| crystal | space group | method | result |
|---|---|---|---|
| B6MgTa2 | #191 | DFT-r2SCAN | bare conduction-electron plasma energy E_p 4.68 eV; minimum Drude plasma frequency over polarization directions 3.85 eV; lowest-energy plasmon 23.47 eV; solar absorptivity of the opaque material 42 %; daylight transmission at 10 nm thickness 21 %; bandwidth of hyperbolic dispersion 0.00 eV |
| Ba2YB18 | P4/mmm | DFT-r2SCAN | bare conduction-electron plasma energy E_p 3.10 eV; minimum Drude plasma frequency over polarization directions 1.95 eV; lowest-energy plasmon 1.26 eV; photon-energy span of the clear window above the plasmon 0.90 eV; solar absorptivity of the opaque material 65 %; daylight transmission at 10 nm thickness 73 % |
| RhTa2Ti | #99 | DFT-r2SCAN | bare conduction-electron plasma energy E_p 5.21 eV; minimum Drude plasma frequency over polarization directions 3.63 eV; lowest-energy plasmon 16.43 eV; plasmonic FOM (−Re ε/Im ε) at 633 nm 0.33; solar absorptivity of the opaque material 36 %; daylight transmission at 10 nm thickness 24 % |
| Al5CaPt2 | #71 | DFT-r2SCAN | bare conduction-electron plasma energy E_p 5.09 eV; minimum Drude plasma frequency over polarization directions 4.69 eV; lowest-energy plasmon 15.48 eV; plasmonic FOM (−Re ε/Im ε) at 633 nm 0.15; solar absorptivity of the opaque material 38 %; daylight transmission at 10 nm thickness 23 % |
| Cu2Ge4Y3 | #12 | DFT-r2SCAN | bare conduction-electron plasma energy E_p 3.28 eV; minimum Drude plasma frequency over polarization directions 2.31 eV; lowest-energy plasmon 15.05 eV; solar absorptivity of the opaque material 49 %; daylight transmission at 10 nm thickness 27 %; bandwidth of hyperbolic dispersion 0.00 eV |
| NiAgIn4 | P4/mmm | DFT-r2SCAN | bare conduction-electron plasma energy E_p 6.96 eV; minimum Drude plasma frequency over polarization directions 6.34 eV; lowest-energy plasmon 11.35 eV; plasmonic FOM (−Re ε/Im ε) at 633 nm 0.03; solar absorptivity of the opaque material 26 %; daylight transmission at 10 nm thickness 13 % |
| Nb2PtTa5 | #12 | DFT-r2SCAN | bare conduction-electron plasma energy E_p 4.46 eV; minimum Drude plasma frequency over polarization directions 4.20 eV; lowest-energy plasmon 22.25 eV; plasmonic FOM (−Re ε/Im ε) at 633 nm 0.36; solar absorptivity of the opaque material 33 %; daylight transmission at 10 nm thickness 20 % |
| LaRuSn2 | Cmcm | DFT-r2SCAN | bare conduction-electron plasma energy E_p 3.16 eV; minimum Drude plasma frequency over polarization directions 2.57 eV; lowest-energy plasmon 14.55 eV; solar absorptivity of the opaque material 48 %; daylight transmission at 10 nm thickness 24 %; bandwidth of hyperbolic dispersion 0.00 eV |
| Cu3O12Pd4Y | #204 | r2SCAN+U | bare conduction-electron plasma energy E_p 2.13 eV; lowest-energy plasmon 0.65 eV; photon-energy span of the clear window above the plasmon 0.00 eV; solar absorptivity of the opaque material 63 %; daylight transmission at 10 nm thickness 34 %; average interband dielectric loss factor ε″ over the 800–2500 nm band 3.9 |
| CGa2NTi4 | #164 | DFT-r2SCAN | bare conduction-electron plasma energy E_p 3.28 eV; minimum Drude plasma frequency over polarization directions 2.67 eV; lowest-energy plasmon 16.11 eV; solar absorptivity of the opaque material 46 %; daylight transmission at 10 nm thickness 20 %; bandwidth of hyperbolic dispersion 0.00 eV |
| Al2Ca3Sn4 | #12 | DFT-r2SCAN | bare conduction-electron plasma energy E_p 1.65 eV; minimum Drude plasma frequency over polarization directions 0.78 eV; lowest-energy plasmon 12.72 eV; solar absorptivity of the opaque material 47 %; daylight transmission at 10 nm thickness 19 %; bandwidth of hyperbolic dispersion 0.00 eV |
| Ir2Rh | #164 | DFT-r2SCAN | bare conduction-electron plasma energy E_p 9.73 eV; minimum Drude plasma frequency over polarization directions 9.30 eV; plasmonic FOM (−Re ε/Im ε) at 633 nm 0.73; solar absorptivity of the opaque material 19 %; daylight transmission at 10 nm thickness 9 %; bandwidth of hyperbolic dispersion 0.00 eV |
| BiGaPd5 | #123 | DFT-r2SCAN | bare conduction-electron plasma energy E_p 3.62 eV; minimum Drude plasma frequency over polarization directions 3.29 eV; plasmonic FOM (−Re ε/Im ε) at 633 nm 0.49; solar absorptivity of the opaque material 35 %; daylight transmission at 10 nm thickness 20 %; bandwidth of hyperbolic dispersion 0.00 eV |
| Sm3TiSb5 | P63/mcm | r2SCAN+rVV10 | bare conduction-electron plasma energy E_p 3.30 eV; minimum Drude plasma frequency over polarization directions 2.14 eV; lowest-energy plasmon 15.46 eV; solar absorptivity of the opaque material 47 %; daylight transmission at 10 nm thickness 24 %; bandwidth of hyperbolic dispersion 0.00 eV |
| AlMn5 | #65 | DFT-r2SCAN | bare conduction-electron plasma energy E_p 3.72 eV; minimum Drude plasma frequency over polarization directions 3.51 eV; lowest-energy plasmon 16.38 eV; plasmonic FOM (−Re ε/Im ε) at 633 nm 0.02; solar absorptivity of the opaque material 43 %; daylight transmission at 10 nm thickness 25 % |
| CaCu2Ge | #194 | DFT-r2SCAN | bare conduction-electron plasma energy E_p 5.20 eV; minimum Drude plasma frequency over polarization directions 3.28 eV; lowest-energy plasmon 12.90 eV; plasmonic FOM (−Re ε/Im ε) at 633 nm 0.47; solar absorptivity of the opaque material 43 %; daylight transmission at 10 nm thickness 41 % |
| AlTi2 | #194 | DFT-r2SCAN | bare conduction-electron plasma energy E_p 3.20 eV; minimum Drude plasma frequency over polarization directions 2.86 eV; lowest-energy plasmon 16.55 eV; solar absorptivity of the opaque material 46 %; daylight transmission at 10 nm thickness 21 %; bandwidth of hyperbolic dispersion 0.00 eV |
| LaNiAsO | P4/nmm | DFT-r2SCAN | bare conduction-electron plasma energy E_p 3.82 eV; minimum Drude plasma frequency over polarization directions 0.36 eV; lowest-energy plasmon 1.30 eV; photon-energy span of the clear window above the plasmon 0.00 eV; solar absorptivity of the opaque material 61 %; daylight transmission at 10 nm thickness 50 % |
| Bi4Pd6Sr | #187 | DFT-r2SCAN | bare conduction-electron plasma energy E_p 4.09 eV; minimum Drude plasma frequency over polarization directions 3.75 eV; lowest-energy plasmon 11.97 eV; plasmonic FOM (−Re ε/Im ε) at 633 nm 0.50; solar absorptivity of the opaque material 38 %; daylight transmission at 10 nm thickness 36 % |
| Ge3PdTe4Y8 | #166 | r2SCAN+rVV10 | bare conduction-electron plasma energy E_p 1.74 eV; lowest-energy plasmon 14.82 eV; solar absorptivity of the opaque material 62 %; daylight transmission at 10 nm thickness 41 %; bandwidth of hyperbolic dispersion 0.00 eV; average interband dielectric loss factor ε″ over the 800–2500 nm band 11 |
| Ga3MgSn4Sr2 | #115 | DFT-r2SCAN | bare conduction-electron plasma energy E_p 5.15 eV; minimum Drude plasma frequency over polarization directions 1.72 eV; lowest-energy plasmon 12.13 eV; solar absorptivity of the opaque material 39 %; daylight transmission at 10 nm thickness 15 %; bandwidth of hyperbolic dispersion 0.39 eV |
| Al2AuY | #63 | DFT-r2SCAN | bare conduction-electron plasma energy E_p 3.63 eV; minimum Drude plasma frequency over polarization directions 3.49 eV; lowest-energy plasmon 14.42 eV; solar absorptivity of the opaque material 45 %; daylight transmission at 10 nm thickness 16 %; bandwidth of hyperbolic dispersion 0.00 eV |
| Ta4CSe5 | C2/m | DFT-r2SCAN | bare conduction-electron plasma energy E_p 2.58 eV; minimum Drude plasma frequency over polarization directions 1.15 eV; lowest-energy plasmon 21.48 eV; solar absorptivity of the opaque material 56 %; daylight transmission at 10 nm thickness 33 %; bandwidth of hyperbolic dispersion 0.46 eV |
| Al3CuHf3IrRh | #174 | DFT-r2SCAN | bare conduction-electron plasma energy E_p 3.42 eV; minimum Drude plasma frequency over polarization directions 1.39 eV; lowest-energy plasmon 17.29 eV; plasmonic FOM (−Re ε/Im ε) at 633 nm 0.05; solar absorptivity of the opaque material 41 %; daylight transmission at 10 nm thickness 20 % |